Computed values

Compound & Symmetry & Case & Theory & Remark & Surface energy σ [J/m²] \\
\hline
WMoN2 & P3m1 & (11-20) surface, 5.8 Å film & PET-MAD-S 1.6 (machine-learned potential) & - & 1.35 \\
(100) Hf$_3$Ge$_2$ surface & P4/mbm & 7.1 Å thick layer & DFT (PBEsol) & - & 2.39 \\
(100) Ga$_2$InPAs$_2$ surface & I$\bar{4}$m2 & 6.1 Å thick layer & DFT (PBE) & doubtful: it includes the strain energy of another functional's geometry & 0.58 \\
(010) W$_2$Mo surface & Cmmm & 4.8 Å thick layer & MACE-MPA-0 (machine-learned potential) & - & 3.73 \\
Li2Zn2PAs & R3m & (11-20) surface, 8.3 Å film & PBE+U & doubtful: it includes the strain energy of another functional's geometry & 0.52 \\
(110) ScTaFeCo surface & P4mm & 6.5 Å thick layer & DFT (r2SCAN) & doubtful: it includes the strain energy of another functional's geometry & 2.24 \\
(11$\bar{2}$0) GaAl$_2$P$_3$ surface & P3m1 & 7.7 Å thick layer & PET-OMat-S (machine-learned potential) & - & 0.84 \\
InZrCN & P4/mmm & (110) surface, 9.3 Å film & PET-MAD-S 1.6 (machine-learned potential) & - & 0.93 \\
(010) BaSnO$_2$ surface & P2$_1$/c & 5.5 Å thick layer & DFT (PBE) & - & 0.24 \\
(100) TiWO$_5$ surface & Pmn2$_1$ & 5.7 Å thick layer & MACE-MPA-0 (machine-learned potential) & - & 0.59 \\
(010) PtCu$_5$ surface & C2/m & 11.8 Å thick layer & DFT (r2SCAN) & - & 1.69 \\
(001) Ta$_2$CrSi$_6$ surface & C222 & 19.4 Å thick layer & r²SCAN+rVV10 & doubtful: it includes the strain energy of another functional's geometry & 2.55 \\